Crystal & Symmetry & Case & Method & Remark & Result & expt. \\
\hline
BaAg2O2 & I41/amd & - & HSE & - & lowest optical phonon at the zone centre (negative if imaginary) -31.17 cm⁻¹ & - \\
magnesium cadmium beryllium sulfide (MgCd2BeS4) & Pm, #6 & - & SevenNet-0 (machine-learned potential) & - & lowest optical phonon at the zone centre (negative if imaginary) 44.73 cm⁻¹ & - \\
BiAsS & C2/m, #12 & under 1 GPa & r2SCAN+D3(BJ) & - & lowest optical phonon at the zone centre (negative if imaginary) -46.67 cm⁻¹ & - \\
SOCl2 & P21/m & - & rVV10 & - & lowest optical phonon at the zone centre (negative if imaginary) 42.50 cm⁻¹ & - \\
BaNa2SnS2Se2 & C2, #5 & - & PET-OMAD-S (machine-learned potential) & - & lowest optical phonon at the zone centre (negative if imaginary) 38.37 cm⁻¹ & - \\
BiSbTe2Br2 & Pm, #6 & - & optB88-vdW & - & lowest optical phonon at the zone centre (negative if imaginary) 48.43 cm⁻¹ & - \\
SrCu2SiS4 & I-42m, #121 & +1.2% isotropic strain within the (001) plane & r2SCAN+D3(BJ)-ATM & - & lowest optical phonon at the zone centre (negative if imaginary) 51.67 cm⁻¹; mean electronic relative permittivity 6.414; long-wavelength refractive index (mean over directions) 2.533 & - \\
Be2Si2P3As & C2, #5 & - & PET-OMat-S (machine-learned potential) & - & lowest optical phonon at the zone centre (negative if imaginary) 157.5 cm⁻¹ & - \\
hexagonal Sb2Te & P-3m1, #164 & - & r2SCAN+D3(BJ) & - & lowest optical phonon at the zone centre (negative if imaginary) 24.15 cm⁻¹ & - \\
TaNbAsP & Pmm2, #25 & biaxially strained by -3% in the (001) plane, cell otherwise fixed & GGA-PBEsol & - & lowest optical phonon at the zone centre (negative if imaginary) 70.91 cm⁻¹ & - \\
ordered ZnSe0.75Te0.25 & R3m, #160 & - & PET-OMat-S (machine-learned potential) & - & lowest optical phonon at the zone centre (negative if imaginary) 36.30 cm⁻¹ & - \\
intermetallic Nb4Mn & I4/m, #87 & +2% isotropic strain within the (001) plane & PET-MAD-S 1.6 (machine-learned potential) & - & lowest optical phonon at the zone centre (negative if imaginary) 134.5 cm⁻¹ & - \\
ordered Si0.5Ge0.5 & P3m1, #156 & under 4.5 GPa & GFN1-xTB (tight binding) & - & lowest optical phonon at the zone centre (negative if imaginary) 46.27 cm⁻¹ & - \\
Rb2AsF5 & I4mm, #107 & - & r²SCAN & - & lowest optical phonon at the zone centre (negative if imaginary) 60.03 cm⁻¹ & - \\
ordered Sn0.375Si0.625 & R3m, #160 & under 2 GPa & r²SCAN & - & lowest optical phonon at the zone centre (negative if imaginary) 49.62 cm⁻¹ & - \\
YVO4 & I41/amd & - & r²SCAN & - & lowest optical phonon at the zone centre (negative if imaginary) 92.42 cm⁻¹; mean electronic relative permittivity 3.963; long-wavelength refractive index (mean over directions) 1.991; birefringence (extraordinary less ordinary index) 0.189 & refractive index 2.1 (tetragonal, single crystal, average index), size of the birefringence 0.23 (tetragonal, single crystal, at 589 nm) \\
tantalum silicide (TaSi) & Cmcm, #63 & - & CHGNet 0.3.0 (machine-learned potential) & - & lowest optical phonon at the zone centre (negative if imaginary) 70.65 cm⁻¹ & - \\
intermetallic Y2ZnIn & P4/mmm, #123 & - & vdW-DF-cx & - & lowest optical phonon at the zone centre (negative if imaginary) 102.8 cm⁻¹ & - \\
CuInGeS4 & I-4, #82 & biaxially strained by +3% in the (100) plane, cell otherwise fixed & r²SCAN & - & lowest optical phonon at the zone centre (negative if imaginary) 79.44 cm⁻¹; mean electronic relative permittivity 6.683; long-wavelength refractive index (mean over directions) 2.585 & - \\
Sc2TiSiC & P4/mmm, #123 & at the lattice parameters of Sc2TiGaC & MACE-MPA-0 (machine-learned potential) & - & lowest optical phonon at the zone centre (negative if imaginary) 102.7 cm⁻¹ & - \\
molybdenum aluminum antimonide (Mo2AlSb3) & P-4m2, #115 & - & GGA-PBEsol & - & lowest optical phonon at the zone centre (negative if imaginary) 103.0 cm⁻¹ & - \\
hcp Ag & P63/mmc & - & GFN1-xTB (tight binding) & - & lowest optical phonon at the zone centre (negative if imaginary) 63.97 cm⁻¹ & - \\
barium palladium germanide (BaPdGe3) & I4mm, #107 & under uniaxial strain of -3% in the [110] direction, other dimensions fixed & GGA-PBEsol & - & lowest optical phonon at the zone centre (negative if imaginary) 100.3 cm⁻¹ & - \\
beta-As2Te3 & R-3m & -0.8% biaxial strain in the (0001) plane & PET-OMAD-S+D3(BJ) (machine-learned potential) & - & lowest optical phonon at the zone centre (negative if imaginary) 69.20 cm⁻¹ & - \\
cubic CaTiO3 & - & - & optB88-vdW & doubtful: the result may have an error that comes from the set-up or the analysis & lowest optical phonon at the zone centre (negative if imaginary) -140.4 cm⁻¹ & - \\
Rb2BiSbO4 & C2 & -1.5% uniaxial strain along [100] & GGA-PBEsol & - & lowest optical phonon at the zone centre (negative if imaginary) 53.32 cm⁻¹; mean electronic relative permittivity 3.932; long-wavelength refractive index (mean over directions) 1.983 & - \\
strontium silver lead chloride (SrAg2PbCl6) & R-3, #148 & under uniaxial strain of +1.5% in the [1-100] direction, other dimensions fixed & r²SCAN & - & lowest optical phonon at the zone centre (negative if imaginary) 36.90 cm⁻¹ & - \\
tin oxide (SnO) & Pca21, #29 & under 4 GPa & DFT-LDA & - & lowest optical phonon at the zone centre (negative if imaginary) 56.97 cm⁻¹ & - \\
AgI3 & R-3m & - & GGA-PBEsol & - & lowest optical phonon at the zone centre (negative if imaginary) 36.82 cm⁻¹ & - \\
LaY2NC2 & P-3m1, #164 & - & MACE-MPA-0 (machine-learned potential) & - & lowest optical phonon at the zone centre (negative if imaginary) 17.54 cm⁻¹ & - \\
Zn2HgAsI3 & Pm, #6 & - & GGA-PBEsol & - & lowest optical phonon at the zone centre (negative if imaginary) 22.57 cm⁻¹ & - \\
tin manganese oxide (Sn3MnO) & Pm-3m, #221 & - & MACE-MPA-0 (machine-learned potential) & - & lowest optical phonon at the zone centre (negative if imaginary) 57.51 cm⁻¹ & - \\